compound & case & method & wavenumber of the lowest-lying optical phonon at the Brillouin zone centre (negative if imaginary) [1/cm] \\
\hline
chalcopyrite AgInS2 & uniaxial strain ∥ [100]: +2% & r2SCAN & 30.62 \\